Computed values

[r²SCAN+U+rVV10] MnPtCl6 (C2): hole mass within layers = 4.5 m_e, hole density of states mass = 3.8 m_e, effective density of valence states at 300 K = 1.8e+20 per cm³, distance to the next valence band of its spin = 0.10 eV, distance to the valence top of the other spin = 0.57 eV
[r²SCAN+rVV10] PaBr3 (P-1): hole mass within layers = 2.8 m_e, hole density of states mass = 7.3 m_e, effective density of valence states at 300 K = 4.9e+20 per cm³, distance to the next valence band of its spin = 0.21 eV
[r²SCAN+rVV10] potassium zirconium chloride KZrCl14 (P1): hole mass within layers = 6.6 m_e, hole density of states mass = 5.8 m_e, effective density of valence states at 300 K = 3.5e+20 per cm³, distance to the next valence band of its spin = 0.11 eV, distance to the valence top of the other spin = 0.02 eV
[r²SCAN+rVV10] C12H14Cl4CuF2N2 (P21/c): hole mass within layers = 1.2 m_e, hole density of states mass = 1.3 m_e, effective density of valence states at 300 K = 3.9e+19 per cm³, distance to the next valence band of its spin = 0.10 eV, distance to the valence top of the other spin = 0.37 eV
[r²SCAN+rVV10] NaPaI4 (C2/m): hole mass within layers = 3.4 m_e, hole density of states mass = 7.1 m_e, effective density of valence states at 300 K = 4.8e+20 per cm³, distance to the next valence band of its spin = 0.04 eV, distance to the valence top of the other spin = 2.34 eV
[r²SCAN+U+rVV10] nickel manganese iodide NiMn2I6 (C2/m): hole mass within layers = 1.1 m_e, hole density of states mass = 2.6 m_e, effective density of valence states at 300 K = 1e+20 per cm³, distance to the next valence band of its spin = 0.00 eV, distance to the valence top of the other spin = 0.37 eV
[r²SCAN+U+rVV10] magnesium manganese chloride Mg5MnCl12 (C2/m): hole mass within layers = 12 m_e, hole density of states mass = 14 m_e, effective density of valence states at 300 K = 1.3e+21 per cm³, distance to the next valence band of its spin = 0.00 eV, distance to the valence top of the other spin = 0.78 eV
[r²SCAN+rVV10] NpTeI (Pmmn): hole mass within layers = 0.68 m_e, hole density of states mass = 2.2 m_e, effective density of valence states at 300 K = 8e+19 per cm³, distance to the next valence band of its spin = 0.28 eV, distance to the valence top of the other spin = 0.10 eV